Computed values

HSE06 on r²SCAN geometries predicts that an O atom (bonded to 2 In and 1 Ga; 2.86 Å from the defect) at interstitial H (charge +1; as a hydroxyl; nearest metals Zn at 2.5 Å, Ga at 2.5 Å, In at 2.6 Å, In at 3.4 Å and In at 3.4 Å) in amorphous form of InGaZnO4 (remark: such values missed their lab check; a learned potential made the glass) has a NQCC C_Q for ¹⁷O of 4.06 MHz.